First-principles data

At the harmonic transition-state theory on RPBE//rev-vdW-DF2 level, the elementary step Si2H6(ads) + Cl(ads) → SiH3SiH2(ads) + HCl(ads) on the Si-terminated (111) surface of CoSi2 (remark: an adsorbed state has a lower form, perhaps behind a barrier; a lower minimum lies just before the saddle; DFT didn't follow the whole path) shows a log10 of the forward rate constant in s⁻¹ (200 °C, per site at unit coverages) of 2.6, a log10 of the forward rate constant in s⁻¹ (300 °C, per site at unit coverages) of 4.2 and a log10 of the forward rate constant in s⁻¹ (400 °C, per site at unit coverages) of 5.3.
According to B2GP-PLYP-D3(BJ)//ωB97X-D3(BJ), the electron-attachment-induced cleavage of vapor-phase CH2FCHF into neutral CH2FCF and the atomic hydrogen anion (parent molecule: 1,2-difluoroethyl radical) (remark: not checked against measurements) has a thermochemical threshold energy at 0 K of 3.37 eV.
According to LAK on r2SCAN geometries, a Ga atom (bonded to 5 O; 3.89 Å from the defect) at an O vacancy holding one H (charge -1; as H on metal; the missing O was bonded to 3 Ga; nearest metals Ga at 1.9 Å, Ga at 1.9 Å, Ga at 2.3 Å, Zn at 3.2 Å and Ga at 3.3 Å) in amorphous gallium zinc oxide with an atomic Ga:Zn ratio of 2:1 (remark: such values missed their lab check; a learned potential made the glass; metals trap two of the electrons, and in HSE06 such forms are almost never as stable as charge +1) has a quadrupole coupling C_Q of ⁷¹Ga of -17.6 MHz.
According to r2SCAN+rVV10//rev-vdW-DF2, SiHCl on Si-terminated C54-TiSi2(111) (remark: the same calculation in rev-vdW-DF2 missed its lab check; some starts fell apart, so it may be short-lived) has a formation energy (against SiH4(g), HCl(g) and H2(g)) of -1.34 eV.
At the rev-vdW-DF2 level, atomic Ta adlayer on Si-terminated TaSi2(10-12) (1.53 nm² cell) (remark: at best metastable in rev-vdW-DF2; lies above a mixture of thinner and denser layers in rev-vdW-DF2; may be far too high, as forms that rebuild the surface were set aside) shows a work function (7.9 per nm²) of 4.01 eV and a mean Bader charge per adsorbate (7.9 per nm²) of 0.33 e.
According to harmonic transition-state theory on rev-vdW-DF2, the fragmentation of adsorbed Al(C2H5)(CH3) into Al(CH3) and C2H5 adspecies on Al-terminated Al3Ta(110) (remark: this method missed its lab check on barriers) has a log10 of the forward rate constant in s⁻¹ (200 °C) of 11.2, a log10 of the forward rate constant in s⁻¹ (300 °C) of 11.7, a log10 of the forward rate constant in s⁻¹ (400 °C) of 11.9 and a log10 of the backward rate constant in s⁻¹ (300 °C, per site at unit coverages) of 13.1.
At the ωB97M-V/SMD//B3LYP-D4 level, the aqueous cleavage of the Si-N bond of Si(NH2)3-NHSiH3 (a cluster model of silicon nitride) by acetic acid (3 further explicit waters, etchant at 1 mol/L, associative path) (remark: this method missed its lab check; probably overstates the barrier, as another protonated group would leave first; ωB97M-V's Si-N barriers are far below those from measured etch rates) shows a gas-phase electronic part of the Gibbs energy barrier at 25 °C of 114.8 kJ/mol, a continuum solvation part of the Gibbs energy barrier at 25 °C of -28.1 kJ/mol, a zero-point part of the Gibbs energy barrier at 25 °C of -0.6 kJ/mol, a thermal enthalpy part of the Gibbs energy barrier at 25 °C of -3.7 kJ/mol and an entropic (-TΔS) part of the Gibbs energy barrier at 25 °C of 9.1 kJ/mol.
At the B2GP-PLYP-D3(BJ)//ωB97X-D3(BJ) level, the reaction Mn(OAc)2(g) → Mn(OAc)(g) + OAc(g) (remark: not checked against measurements) shows a bond dissociation energy at 0 K of 4.83 eV.